MoO2F2 + Al → MoO2F + AlF reaction with all species adsorbed on Mo(110); r2SCAN+rVV10//rev-vdW-DF2 (remark: this method puts whole depositions too far uphill); ΔrE for separately adsorbed species -0.98 eV
reaction Co(cyclo[CCHCHCHCH])(Cp)* → Co(Cp)* + cyclo[CCHCHCHCH]* on Al/Co-terminated CoAl(110); harmonic transition-state theory on rev-vdW-DF2 (remark: this method missed its lab check on barriers; the program warned about an electronic state); log10 of the rate constant of the forward reaction in s⁻¹ at 200 °C 4.0; log10 of the rate constant of the forward reaction in s⁻¹ at 300 °C 5.6; log10 of the rate constant of the forward reaction in s⁻¹ at 400 °C 6.8; log10 of the reverse rate constant in s⁻¹ at 300 °C, per site at unit coverages 8.9
bare TiN(100), reaction Ru(tmm)(CO)3 → Ru(tmm)(CO)2* + CO* (Ru(tmm)(CO)3 = tricarbonyl(trimethylenemethane)ruthenium) at a full inhibitor layer of N,N-dimethylaniline (bound by PhNMe2 → C8H10N* + ½ H2; 2.2 per nm²), 1.78 nm² cell, gas at 10 Pa; transition-state theory on rev-vdW-DF2//r2SCAN+rVV10 (remark: not checked against measurements; with estimated vibrations); common logarithm of the rate coefficient for the reverse process (per second) at 250 °C 3.1
S-decorated Σ9 [1-10] (221) symmetrical tilt GB in CsCl-type RuAl (S on Ru sites), 3.75 solute atoms/nm²; PBEsol + Landauer transport (remark: the same calculation in r2SCAN missed its lab check on pure metals' clean boundaries; the solute changed the boundary's structure; may not be converged); RA_doped − RA_clean 0.806 fΩ m²; Sharvin-corrected specific resistance 1.63 fΩ m²; mean electron reflection probability 69.2 %; ballistic Landauer conductance per unit area 0.4255 ×10¹⁵ S/m²
the aqueous cleavage of the Si-F bond of SiF3-F by HO2⁻ (keeping its O-O bond), 3 further explicit waters, etchant at 1 mol/L, associative path; r2SCAN-D4/SMD//B3LYP-D4 (remark: this method missed its lab check); Gibbs free energy of the reactant complex relative to the separated reactants at 25 °C 17.1 kJ/mol; Gibbs free energy at 25 °C of adduct intermediate Int1 referenced to the infinitely separated reactants -81.4 kJ/mol; relative free energy of TS2 at 25 °C (Si-O bond formation, separated reactants taken as zero) -64.5 kJ/mol; ΔG(IM2) relative to isolated reactants (adduct, T = 25 °C) -82.4 kJ/mol; free energy of the third transition state (3 hydrogen transfers) relative to the isolated reactants at 25 °C -67.0 kJ/mol; G_rel of the 3rd intermediate (adduct, T = 25 °C, zero at isolated reactants) -80.9 kJ/mol
[MoF4(OH)(H2O)]⁻(aq), geometry: octahedral, multiplicity: 3; ωB97M-V/SMD//B3LYP-D4 with no outer waters; IAO charge on Mo 1.84 e; mean IAO partial charge on the F ligands -0.64 e; hydroxide ligand IAO charge -0.45 e; net charge of the inner-sphere water molecule in the intrinsic atomic orbital basis 0.18 e; intrinsic atomic orbital (IAO) charge of the most positive hydrogen 0.443 e; unpaired spin population on the Mo atom 1.81
amorphous SiO2 with 4.1 OH groups/nm², C atom (in a molecule with no bond to the surface; bonded to 3 H and C) of intact adsorbed SiMe3(OEt), coverage 0.69 × 10¹⁴ cm⁻²; r2SCAN+rVV10 (remark: one small patch, and a learned potential made the glass; the surface is metastable, as it has a lower form); C-H bond distance 1.09 Å; d(C–C) 1.51 Å; vertical offset Δz from the highest non-H atom of the pre-adsorption surface 1.2 Å
gaseous Sc(NiPr2)3; PBE0-D3(BJ); μ 2.53 D; HOMO energy level -5.11 eV; calculated HOMO–LUMO gap 4.72 eV; vibrational zero-point energy 1528.5 kJ/mol; standard molar entropy at 298 K 780 J/(mol K); harmonic wavenumber of the strongest infrared band 3118 1/cm
dissociative ionization of gaseous SnF2Br into SnF2 + Br⁺ + 2 e⁻ by electron impact; PBE0-D3(BJ)//ωB97X-D3(BJ) (remark: not checked against measurements); thermochemical onset at 0 K 12.94 eV
aqueous-phase hydrolysis of the Si-N linkage by water in the Si(CH3)(NH2)2-NHSiH3 cluster representing SiCN, microsolvated by 3 additional waters, in pure water, associative channel; ωB97M-V/SMD//B3LYP-D4 (remark: this method missed its lab check); Gibbs free energy of the reactant complex relative to the separated reactants at 25 °C 12.7 kJ/mol; relative Gibbs energy of TS1 (Si-O formation, 25 °C, separated reactants taken as zero) 76.5 kJ/mol; Gibbs free energy at 25 °C of adduct intermediate Int1 referenced to the infinitely separated reactants -2.4 kJ/mol; G(TS2) − G(separated reactants) for H transfer at 25 °C 43.4 kJ/mol; ΔG(IM2) relative to isolated reactants (adduct, T = 25 °C) 32.1 kJ/mol; G_rel of the 3rd intermediate (adduct, T = 25 °C, zero at isolated reactants) 19.0 kJ/mol
bare Ru(0001), reaction [C6H13S]* + Ru(tmm)(CO)3 → [C6H13S]Ru(tmm)(CO)2* + CO (Ru(tmm)(CO)3 = tricarbonyl(trimethylenemethane)ruthenium) at a full inhibitor layer of hexanethiol (bound by HexSH → C6H13S* + ½ H2; 5.7 per nm²), less one molecule per cell,, 1.57 nm² cell, gas at 10 Pa; transition-state theory on r2SCAN+rVV10 (remark: not checked against measurements; from a constrained structure, not a true saddle; with estimated vibrations); log₁₀ of the Arrhenius prefactor for the surface reaction starting from the adsorbed state, in s⁻¹, at 250 °C 12.5; log k (base 10, k in s⁻¹) for the surface reaction from the adsorbed state at 250 °C -10.4
the reaction SiF3* → SiF2* + F* on Rh(111); harmonic transition-state theory on RPBE//rev-vdW-DF2; log10 of the rate constant of the forward reaction in s⁻¹ at 200 °C -2.9; log10 of the rate constant of the forward reaction in s⁻¹ at 300 °C -0.1; log10 of the rate constant of the forward reaction in s⁻¹ at 400 °C 1.8; log10 of the reverse rate constant in s⁻¹ at 300 °C, per site at unit coverages 9.8
adsorbed SiI on Si-terminated Mo3Si(110); rev-vdW-DF2; shortest Si-Si bond length at the adsorbate/surface interface 2.49 Å; closest Si(ads)–Mo(surf) contact 2.50 Å; silicon–iodine bond length in the adsorbate 2.46 Å
OsAl (space group Pm-3m); TASK (remark: not checked against measurements); combined area of the spin-up and spin-down Fermi surfaces 54.8 Å⁻²; average Fermi velocity 8.89 ×10⁵ m/s; g(EF), electronic density of states per atom at the Fermi level 0.591 states/(eV atom)
amorphous 3:2:1 indium-gallium-zinc oxide, In atom (bonded to 6 O; 3.77 Å from the defect) at an O vacancy (charge 0; the missing O was bonded to 2 In and 1 Ga; nearest metals In at 1.8 Å, In at 2.3 Å, Ga at 2.6 Å, Ga at 3.0 Å and Ga at 3.3 Å); LAK on r2SCAN geometries (remark: such values missed their lab check, which had only other elements; a learned potential made the glass; it may ionize in a larger cell); ¹¹⁵In quadrupolar coupling constant C_Q -218 MHz
Pt (space group Fm-3m), N trapped at a vacancy, N next to 4 Pt; PBEsol on rescaled r2SCAN geometries (remark: not checked against measurements; run without spin, though r2SCAN would give the crystal moments; a site further from the vacancy may bind it more); binding energy Eb between the vacancy and the N interstitial (zero-point vibrations omitted, positive if binding is favourable) 0.12 eV; N–vacancy binding energy (relative to interstitial N, positive for attraction, with r2SCAN ZPE correction) 0.12 eV
neutral Cu atom interacting with a neutral Pb atom in vacuum, lowest state found, referenced to the free atoms; scalar-relativistic PBE0 (remark: not checked against measurements; lacks spin-orbit coupling, which matters here); interatomic potential energy U(r) at r = 1 Å 198.7 eV; interatomic potential energy U(r) at r = 1.1 Å 125.2 eV; interatomic potential energy U(r) at r = 1.2 Å 78.59 eV; interatomic potential energy U(r) at r = 1.3 Å 49.49 eV; interatomic potential energy U(r) at r = 1.4 Å 31.16 eV; interatomic potential energy U(r) at r = 1.5 Å 19.50 eV
gas-phase dissociation PCl2(NHMe) → PCl2 + NHMe; PBE0-D3(BJ)//ωB97X-D3(BJ) (remark: not checked against measurements); bond dissociation energy at 0 K 3.18 eV
H-passivated Si(100)-2×1 surface made up of H–Si–Si–H dimers, band of the rock of CH3 bonded to Si (the highest in wavenumber of 3 such; 3 modes per cell) at the reacting site after the step Si-H* + SiMe3(NMe2) → Si-SiMe3* + HNMe2, A_cell = 1.2 nm²; PBEsol (remark: not checked against measurements; the product may have lower forms; rough, from few k-points); total in-plane IR intensity per cell (both components added) 260 km/mol
the gas-phase ion-pair formation e⁻ + Ru(acac)(cod) → Ru(cod)⁺ + acac⁻ + e⁻, acac: acetylacetonato, cod: 1,5-cyclooctadiene; ωB97M-V//ωB97X-D3(BJ) (remark: not checked against measurements); thermochemical onset at 0 K 7.62 eV
germanium-doped β-Ga2O3 (C2/m) at a doping level of 9.5×10²⁰ cm⁻³ (2.5% of the gallium sites), neutral dopant in a periodic supercell, site coordinated by 4 O, undoped r2SCAN lattice parameters, Cs site symmetry, without SOC; TASK on r2SCAN geometries (remark: not checked against measurements; another form is close in energy, and other methods may prefer it); M_rms·V_cell for dopant scattering of electrons (q = 0.67 Å⁻¹, states 1.19 eV from Ec) 100 eV Å³
amorphous 3:1:2 indium-gallium-zinc oxide, O atom (bonded to 1 In, 1 Ga and 2 Zn at 1.97 to 2.17 Å), quenched sample no. 2, free of defects; HSE06 on r2SCAN geometries (remark: such values missed their lab check; a learned potential made the glass); ¹⁷O quadrupole coupling C_Q (eQV_zz/h) -3.20 MHz
the 180° domain wall on (10-10) in wurtzite Al0.500Sc0.500N, the zigzag inversion boundary IDB*, one random arrangement of 216 sites; r2SCAN+rVV10 (remark: not checked against measurements); γDW 135 mJ/m²; mean domain-wall motion barrier (rigid planar wall, one step) 138 mJ/m²
gas-phase reaction Zn(NMe2) → Zn + NMe2; a collision-limit estimate on CCSD(T)//PBE0-D3(BJ) (remark: not checked against measurements); log10 of the upper limit to the high-pressure-limit rate constant (s⁻¹) at 200 °C 10.2; log10 of the upper limit to the high-pressure-limit rate constant (s⁻¹) at 300 °C 11.1; log10 of the upper limit to the high-pressure-limit rate constant (s⁻¹) at 400 °C 11.8
SiF4 adsorbed on bare Ni(111), coverage 1.20 per nm², intact; rev-vdW-DF2 (remark: the same calculation in r2SCAN+rVV10 missed its lab check); E_slab+ads − E_slab − E_ads,free -0.20 eV
gas-phase insertion pathway from InF3 + SiH2 to In(SiH2F)F2; PW6B95-D3(BJ)//ωB97X-D3(BJ); reaction enthalpy ΔHr (298 K) -366.0 kJ/mol
NiSi (space group Pnma), (001) surface, outer planes as cut: Si/Ni/Ni/Si at depths of 0.0/0.6/1.3/1.9 Å, axes: 5.2 × 3.4 × 5.6 Å; RPBE//rev-vdW-DF2 (remark: not checked against measurements); surface formation energy 1.70 J/m^2
polar orthorhombic (Pca21) ZrO2 with Si on 3.12% of the cation sites, stress-free, one quasi-random Zr31SiO64 cell; HSE06; mean static relative permittivity at constant strain 25.6; static relative permittivity εr along the long axis a at constant strain 20.7; static dielectric tensor component ε22 at constant strain 27.8; εcc(0) at fixed strain, c being the polar axis 28.4
gaseous WOBr2, name: dibromooxotungsten; ωB97X-D3(BJ) (remark: a ground state's spin is unsure); W Hirshfeld charge 0.55 e; O Hirshfeld charge -0.28 e; charge on each bromine atom by Hirshfeld partitioning -0.13 e; spin population (Hirshfeld) of the tungsten atom 1.84; spin population (Hirshfeld) of the oxygen atom -0.04; Hirshfeld spin population ρ_spin of each Br 0.10
amorphous Si3N4 with 4.3 NH2 and 4.3 NH per nm², reaction [C2H3O2]* + HfI4 → I* + [C2H3O2]HfI3 at a full inhibitor layer of acetic acid (bound by AcOH + NH2* → C2H3O2* + NH3; 4.3 per nm²), less one molecule per cell,, 1.16 nm² cell; r2SCAN+rVV10 (remark: one patch of a glass that a learned potential made; the slab has a lower form); Hf–O distance between the reacting atoms in the transition state 2.40 Å; I–Si distance between the reacting atoms in the transition state 3.08 Å; Hf–I distance between the reacting atoms in the transition state 2.86 Å; O–Si distance between the reacting atoms in the transition state 2.25 Å
amorphous 1:1:2 indium-gallium-zinc oxide, O atom (bonded to 2 In and 2 Zn at 1.93 to 2.21 Å), quenched sample no. 6, free of defects; HSE06 on r2SCAN geometries (remark: such values missed their lab check; a learned potential made the glass); ¹⁷O quadrupole coupling C_Q (eQV_zz/h) -2.57 MHz
Ti in place of one Al atom in the top plane of the Al-terminated Al3Ta(110) surface; r2SCAN+rVV10 on rescaled rev-vdW-DF2 geometries (remark: the same calculation in rev-vdW-DF2 missed its lab check on pure metals); reaction energy ΔE for host + Ti(s) → Ti-substituted host + Al(s) 1.18 eV; solute segregation energy (zero at the corresponding site 5.3 Å deep, negative where this site is more stable) 0.51 eV